DFT results

[r²SCAN] rhombohedral Ca₂Pd₃In in No. 166: quadrupole coupling size (Pd) = 160 MHz, highest NQR line (Pd) = 46.5 MHz, field gradient Vzz (In) = -11.4 ×10²¹ V/m², field gradient's asymmetry (In) = 0.00, quadrupole coupling size (In) = 213 MHz, highest NQR line (In) = 35.5 MHz
[r²SCAN] orthorhombic Sc₃Mg₂Co in No. 65: quadrupole coupling size (Co) = 19.6 MHz, highest NQR line (Co) = 4.05 MHz
[r²SCAN] orthorhombic Y₂SnGe₂ in No. 65: quadrupole coupling size (Ge) = 52.8 MHz, highest NQR line (Ge) = 8.15 MHz
[r2SCAN+rVV10] monoclinic BaMgSnTe₃ in No. 11: quadrupole coupling size (Mg) = 3.32 MHz, highest NQR line (Mg) = 0.917 MHz, field gradient Vzz (Sn) = -8.01 ×10²¹ V/m², field gradient's asymmetry (Sn) = 0.20
[r²SCAN] tetragonal Ca₂Pt₃CuGe₄ in No. 115: quadrupole coupling size (Cu) = 6.99 MHz, highest NQR line (Cu) = 3.50 MHz
[r²SCAN] hexagonal Ca₃Mg₂Pd₃ in No. 193: quadrupole coupling size (Mg) = 0.426 MHz, highest NQR line (Mg) = 0.128 MHz, field gradient Vzz (Pd) = 7.34 ×10²¹ V/m², field gradient's asymmetry (Pd) = 0.43, quadrupole coupling size (Pd) = 117 MHz, highest NQR line (Pd) = 34.0 MHz
[r2SCAN+rVV10] monoclinic InAlTe₃ in No. 14: quadrupole coupling size (Al) = 2.80 MHz, highest NQR line (Al) = 0.790 MHz
[r²SCAN] rutile-type ZrO2 in P42/mnm: quadrupole coupling size (O) = 0.739 MHz, highest NQR line (O) = 0.212 MHz
[r²SCAN] trigonal La₃ScAl₂O₉ in No. 164: quadrupole coupling size (Al) = 0.414 MHz, highest NQR line (Al) = 0.124 MHz
[r²SCAN] hexagonal GdNi₂Ga₃ in No. 191: quadrupole coupling size (Ni) = 5.10 MHz, highest NQR line (Ni) = 2.55 MHz, field gradient Vzz (Ga) = -7.80 ×10²¹ V/m², field gradient's asymmetry (Ga) = 0.18, quadrupole coupling size (Ga) = 32.3 MHz, highest NQR line (Ga) = 16.2 MHz
[r²SCAN] orthorhombic CsTcO₄ in No. 62: quadrupole coupling size (Tc) = 0.618 MHz, highest NQR line (Tc) = 0.102 MHz
[r2SCAN+rVV10] triclinic C₁₀H₈Cl₃N₃OS in No. 2: quadrupole coupling size (S) = 34.5 MHz, highest NQR line (S) = 17.5 MHz